Within PET-OMAD-S (machine-learned potential), the (110) facet of nickelous oxide (NiO) in Fm-3m, No. 225 (4.3 Å slab) is found to have a surface energy per unit area of 0.95 J/m². Within r2SCAN+rVV10, MoRuAl4(100) surface in Cmmm, No. 65 (4.5 Å slab) (remark: doubtful: it includes the strain energy of another functional's geometry) is found to have a surface energy per unit area of 1.98 J/m². rock-salt zirconium(III) nitride(110) surface in Fm-3m, No. 225 (6.5 Å slab) was studied in optB88-vdW (remark: doubtful: it includes the strain energy of another functional's geometry), where its surface energy per unit area equals 2.98 J/m². Within PBE, La4N2S3(100) surface in Pnnm, No. 58 (13.6 Å slab) is found to have a surface energy per unit area of 1.00 J/m². Within PET-OMat-S (machine-learned potential), GeSiN2O(100) surface in P21, No. 4 (19.3 Å slab) is found to have a surface energy per unit area of 1.67 J/m². The (010) surface of Al2GaP2As in Imm2 (5.9 Å film) was studied in RPBE+D3 (remark: doubtful: it includes the strain energy of another functional's geometry), where its surface energy per unit area equals 1.03 J/m². alpha′-digallium trisulfide(010) surface in Cc, No. 9 (6.6 Å slab) was studied in PBE+D3(BJ) (remark: doubtful: it includes the strain energy of another functional's geometry), where its surface energy per unit area equals 0.55 J/m². Within PBE, CsZr2As2(100) surface in I4/mmm, No. 139 (9.1 Å slab) (remark: doubtful: it includes the strain energy of another functional's geometry) is found to have a surface energy per unit area of 0.88 J/m². The (110) surface of half-Heusler YAuSn in F-43m (9.4 Å film) was studied in PBEsol, where its surface energy per unit area equals 1.39 J/m². CGeSi6(11-20) surface in P3m1, No. 156 (9.2 Å slab) was studied in PBEsol (remark: doubtful: it includes the strain energy of another functional's geometry), where its surface energy per unit area equals 0.79 J/m². Within r2SCAN, ordered ZnS0.25Se0.75(11-20) surface in R3m, No. 160 (3.9 Å slab) (remark: doubtful: it includes the strain energy of another functional's geometry) is found to have a surface energy per unit area of 0.35 J/m². Within PBE, ordered Ge0.5Si0.5O2(010) surface in Cmmm, No. 65 (15.3 Å slab) is found to have a surface energy per unit area of 0.97 J/m². scheelite hafnium germanate(001) surface (10.4 Å slab) was studied in MACE-MPA-0 (machine-learned potential), where its surface energy per unit area equals 0.89 J/m². The (110) surface of TaNbC2 in P4/mmm (6.6 Å film) was studied in r2SCAN (remark: doubtful: it includes the strain energy of another functional's geometry), where its surface energy per unit area equals 1.53 J/m². Ag2HgSiTe4(100) surface in I-42m, No. 121 (15.7 Å slab) was studied in PBEsol, where its surface energy per unit area equals 0.39 J/m². PtNi2(100) surface in Immm, No. 71 (5.3 Å slab) was studied in PBEsol (remark: doubtful: it includes the strain energy of another functional's geometry), where its surface energy per unit area equals 2.49 J/m².